* Ge3Sn2SiN8 (Pm): HSE06 hybrid DFT (remark: doubtful: it includes the strain energy of another functional's geometry) ΔH_mix relative to Ge3Si3N8 (P-6) and Ge3Sn3N8 (P-6) 55.00 meV atom⁻¹